Computed values

[r2SCAN] antiperovskite Ca3SnO in Pm-3m, Ba substituting for Ca, 1 in 21: lattice constant a = 4.855 Å, mean distance from the doped site to its 2 nearest neighbours = 2.625 Å, change in volume per atom = 2.342 %
[HSE06] LiInW₂O₈ in No. 15, substitutional nitrogen on the oxygen site (site 4 of 4), on 1 of 32 sublattice sites: lattice constant a = 9.627 Å, lattice constant b = 11.73 Å, lattice constant c = 4.945 Å, mean distance from the doped site to its 3 nearest neighbours = 2.052 Å, change in volume per atom = 0.187 %